{"compound": "osarsite (OsAsS)", "space_group": "P2₁/c", "method": "r2SCAN", "cell volume per atom [Å³/atom]": 16.4}